Simulation summary

We ran r²SCAN on BiCu2Ag (Pmmn) (lattice parameters set to InCu2Bi values) and found that its mean distance to the closest neighbouring atom is 2.589 Å and its mean bond length between the Ag site and its 6 nearest neighbours is 2.699 Å.

When RuCaP (P4/nmm) is calculated with PET-OMat-S (machine-learned potential), the highest phonon frequency at q = 0 for the cell used in the calculation is 369.3 cm⁻¹.